First-principles data

Ag2GaIr [P2_1/m]
functional: DFT (r2SCAN)
formation energy from the elements: -0.20 eV atom⁻¹

AlGaS3 [I4_1/amd], NM calculation
functional: r2SCAN+rVV10
formation energy from the elements: -0.97 eV atom⁻¹

GeIn2PdTe5 [P-3m1]
functional: r2SCAN+rVV10
formation energy from the elements: -0.31 eV atom⁻¹

Hf2VN4 [P-1], no spin
functional: DFT (r2SCAN)
formation energy from the elements: -1.52 eV atom⁻¹